Simulation summary

| Crystal | Symmetry | Theory | Result | lab value |
|---|---|---|---|---|
| malayaite (CaSnSiO$_{5}$) | - | DFT-r2SCAN | density 4.52 g/cm³; energy above competing phases -3 meV/atom; cohesive energy 5.78 eV/atom | density 4.3 g/cm³ (malayaite) |
| PdAg4 | C2/m | DFT-r2SCAN | density 10.59 g/cm³; energy above competing phases 36 meV/atom; cohesive energy 3.13 eV/atom; states at Fermi level 0.27 per eV per atom | - |
| La$_{2}$HgO$_{2}$ | I4/mmm, No. 139 | DFT-r2SCAN | density 7.60 g/cm³; energy above competing phases -15 meV/atom; cohesive energy 5.47 eV/atom; states at Fermi level 0.59 per eV per atom | - |
| orthorhombic La$_{2}$TiO$_{5}$ | - | DFT-r2SCAN | density 5.44 g/cm³; energy above competing phases -24 meV/atom; cohesive energy 7.02 eV/atom | density 5500 kg/m³ |
| Y-124 (Y-124) | - | DFT-r2SCAN | density 6.15 g/cm³; energy above competing phases -9 meV/atom; cohesive energy 5.00 eV/atom; states at Fermi level 0.15 per eV per atom | density 6.1 g/cm³ |
| SrCuScTe3 | Cmcm | r²SCAN+rVV10 | density 5.83 g/cm³; energy above competing phases -7 meV/atom; cohesive energy 4.27 eV/atom | - |
| Sr2YO3 | Immm | DFT-r2SCAN | density 5.49 g/cm³; energy above competing phases 146 meV/atom; cohesive energy 5.67 eV/atom; states at Fermi level 0.23 per eV per atom | - |
| BaV$_{3}$O$_{8}$ | P2$_{1}$/m, No. 11 | r²SCAN+U | density 4.29 g/cm³; energy above competing phases -16 meV/atom | - |